According to RPBE//rev-vdW-DF2, the reaction ZrBr3* → ZrBr2* + Br* on Si-terminated ZrSi2(021) (axes c < a < b) has an activation barrier relative to the adsorbed reactant of 0.67 eV.
At the DFT-r2SCAN level, P-doped Si$_{3}$Ge (P-4m2, 2.08% of Ge sites substituted, 2.5×10²⁰ cm⁻³) (ordered alloy, neutral dopants in a periodic supercell, undoped r2SCAN lattice parameters) (remark: not checked against measurements) shows a Δ$_{SOC}$(E$_{F}$ − E$_{C}$) for the undoped host with rigid bands at the same electron concentration n of 0.000 eV.
According to B3LYP-D4/C-PCM, the first transition state in the aqueous cleavage of the Si-C bond of Si(OH)3-CH2SiH3 (a cluster model of SiC or SiCO) by F⁻ (6 further explicit waters, etchant at 1 mol/L, associative path; at this point: Si-F forms) has an internuclear distance of the scissile Si–C bond to the leaving group of 1.861 Å, an imag. freq. (abs. value) of 155 1/cm, a r(Si–F, forming) of 2.227 Å and an entering group–reaction centre–leaving group angle of 85 °.
At the PBE0-D3(BJ) level, gaseous SiH2(PMe3) shows a coordination bond length Si-H, central atom to ligand of 1.529 Å, a coordination bond length Si-P, central atom to ligand of 2.269 Å, a q$_{IAO}$ of the central Si of -0.23 e and a QTAIM charge on the central Si of 1.31 e.